Computed values

1. monoclinic hafnium oxide (P21/c), complex of a substitutional Ca impurity at the Hf site and a H interstitial (Ca_{Hf}–H_{i}), charge 0, spin 1/2, about C1 symmetry, nucleus: Ca with 1 H at 2.18 Å and 7 O at 2.21 to 2.48 Å, part of the defect, 2.48 Å from the atom with the most spin: r2SCAN on HSE06 geometries (remark: this charge is never the stable one) N↑ − N↓ in the atom's Voronoi cell 0.006 electrons
2. low-cristobalite SiO2(101) (single-silanol coverage: 4.9 nm⁻²), band of the rock of CH3 bonded to O (2 modes per cell) at the reacting site after the step O-H* + SiMe3(OMe) → O-SiMe2(OMe)* + CH4, 1.6 nm² cell: rev-vdW-DF2 (remark: not checked against measurements; the product may have lower forms) IR intensity per cell from the dynamic dipole normal to the surface 2.3 km/mol